{"formula": "RuRh2Al3 intermetallic", "sg": "P-3m1", "xc": "DFT (PBEsol)", "electronic density of states near the Fermi level (within about 0.2 eV) [states/eV per atom]": 0.195, "Voigt–Reuss–Hill shear modulus [GPa]": 127.4, "modulus of elasticity (Hill average) [GPa]": 319.7, "elastic modulus C11 [GPa]": 386.9, "elastic modulus C12 [GPa]": 132.0, "elastic modulus C13 [GPa]": 131.7}
{"formula": "InAl3BSb5", "sg": "R3m", "xc": "DFT (PBEsol)", "electronic density of states near the Fermi level (within about 0.2 eV) [states/eV per atom]": 0.050}
{"formula": "ZrSi2", "sg": "Cmcm", "case": "-1% biaxial strain in the (010) plane", "xc": "r2SCAN meta-GGA", "electronic density of states near the Fermi level (within about 0.2 eV) [states/eV per atom]": 0.237, "total energy per atom referenced to zero strain [meV atom⁻¹]": 3.323, "⟨σ_∥⟩ (tension positive) [GPa]": -3.171}
{"formula": "Co2AuSn intermetallic", "sg": "P4/mmm", "xc": "r2SCAN meta-GGA", "remark": "doubtful: it relaxed to a cell whose proportions differ from the given one's by over 8%", "electronic density of states near the Fermi level (within about 0.2 eV) [states/eV per atom]": 0.610, "average electron speed at the Fermi level [10⁵ m/s]": 4.342, "spin polarisation in the vicinity of the Fermi level [%]": -46.87, "largest atomic spin magnetic moment [μ_B]": 1.692}
{"formula": "A15 V3Au", "xc": "HSE06 hybrid DFT", "electronic density of states near the Fermi level (within about 0.2 eV) [states/eV per atom]": 0.946, "Voigt–Reuss–Hill shear modulus [GPa]": 108.4, "modulus of elasticity (Hill average) [GPa]": 278.1, "elastic modulus C11 [GPa]": 439.2, "elastic modulus C12 [GPa]": 100.5, "elastic modulus C44 [GPa]": 79.76}
{"formula": "BaPtGe2", "sg": "R-3m", "xc": "BLYP", "electronic density of states near the Fermi level (within about 0.2 eV) [states/eV per atom]": 0.384, "average electron speed at the Fermi level [10⁵ m/s]": 5.714}
{"formula": "CePtPO", "sg": "P4/nmm", "xc": "mBEEF", "electronic density of states near the Fermi level (within about 0.2 eV) [states/eV per atom]": 1.215}
{"formula": "MgLa3N (magnesium lanthanum nitride)", "sg": "Pmmm", "case": "-2% biaxial strain parallel to (010)", "xc": "r2SCAN meta-GGA", "electronic density of states near the Fermi level (within about 0.2 eV) [states/eV per atom]": 0.963, "total energy per atom referenced to zero strain [meV atom⁻¹]": 5.281, "⟨σ_∥⟩ (tension positive) [GPa]": -1.480}
{"formula": "YScTi2V2Ir4", "sg": "C222", "case": "-1.5% biaxial strain parallel to (001)", "xc": "r2SCAN+SOC", "electronic density of states near the Fermi level (within about 0.2 eV) [states/eV per atom]": 0.660}
{"formula": "ZrGaAl2 intermetallic", "sg": "P4/mmm", "xc": "HSE06 hybrid DFT", "electronic density of states near the Fermi level (within about 0.2 eV) [states/eV per atom]": 0.436, "average electron speed at the Fermi level [10⁵ m/s]": 7.180, "Voigt–Reuss–Hill shear modulus [GPa]": 58.44, "modulus of elasticity (Hill average) [GPa]": 148.0, "elastic modulus C11 [GPa]": 180.4, "elastic modulus C12 [GPa]": 80.73}
{"formula": "YGe2 (yttrium germanide)", "sg": "Cmcm", "case": "constrained to the YSi2 lattice", "xc": "DFT (PBEsol)", "electronic density of states near the Fermi level (within about 0.2 eV) [states/eV per atom]": 0.401}
{"formula": "Hf4N3 (hafnium nitride)", "sg": "C2/m", "case": "-1% biaxial strain parallel to (001)", "xc": "HSE06 hybrid DFT", "electronic density of states near the Fermi level (within about 0.2 eV) [states/eV per atom]": 0.292, "total energy per atom referenced to zero strain [meV atom⁻¹]": 3.566, "⟨σ_∥⟩ (tension positive) [GPa]": -4.448}
{"formula": "Cu2NiSn", "sg": "P4/mmm", "case": "-4.5% uniaxial strain along [110]", "xc": "r2SCAN+rVV10", "electronic density of states near the Fermi level (within about 0.2 eV) [states/eV per atom]": 0.387, "average electron speed at the Fermi level [10⁵ m/s]": 7.832, "total energy per atom referenced to zero strain [meV atom⁻¹]": 19.50, "longitudinal stress in uniaxial tension (+) or compression (−) [GPa]": -11.74}
{"formula": "TaZnAl2", "sg": "P4/mmm", "xc": "vdW-DF3-opt2", "electronic density of states near the Fermi level (within about 0.2 eV) [states/eV per atom]": 0.452, "average electron speed at the Fermi level [10⁵ m/s]": 5.891, "Voigt–Reuss–Hill shear modulus [GPa]": 74.72, "modulus of elasticity (Hill average) [GPa]": 188.7, "ΔE relative to I4/mmm [meV atom⁻¹]": 28.88, "Poisson's ratio (Hill)": 0.263}
{"formula": "HfZrTi2N4 (hafnium zirconium titanium nitride)", "sg": "R3m", "case": "under an applied pressure of 3 GPa", "xc": "r2SCAN meta-GGA", "electronic density of states near the Fermi level (within about 0.2 eV) [states/eV per atom]": 0.332}
{"formula": "NaHg intermetallic", "sg": "R-3m", "xc": "DFT (PBEsol)", "remark": "doubtful: it relaxed to a cell whose proportions differ from the given one's by over 8%", "electronic density of states near the Fermi level (within about 0.2 eV) [states/eV per atom]": 0.403, "average electron speed at the Fermi level [10⁵ m/s]": 10.11, "ΔE relative to Cmcm [meV atom⁻¹]": 94.12}